## ScHf3 intermetallic (space group P63/mmc), ε_[0001] = +0.8%, uniaxial
DFT-PBE results
cell length a: 6.425 Å
c: 5.086 Å
D_calc: 10.60 g/cm^3
nearest-neighbor distance averaged over all atoms: 3.147 Å
shortest center-to-vertex distance in the Sc coordination polyhedron: 3.150 Å
d_max from Sc to its first coordination shell: 3.213 Å

## NbMo3N4 (niobium molybdenum nitride) (space group C2/m)
DFT-PBE results
cell length a: 12.49 Å
unit-cell parameter b: 2.876 Å
c: 9.978 Å
D_calc: 8.829 g/cm^3
nearest-neighbor distance averaged over all atoms: 2.176 Å
conventional unit cell angle β: 113.6 degrees